DFT results

r²SCAN run on orthorhombic PuTcB2 [No. 62] finished: formation energy per atom = -0.5 eV/atom
r²SCAN run on orthorhombic YZr [No. 59] finished: formation energy per atom = 0.1 eV/atom